Computed values

Zr2InN (P63/mmc) by r²SCAN+rVV10 => magnetization M 0.00 μB per atom
Na$_{2}$Zn$_{2}$SiS$_{5}$ (P2$_{1}$) by r2SCAN => calculated energy gap 3.36 eV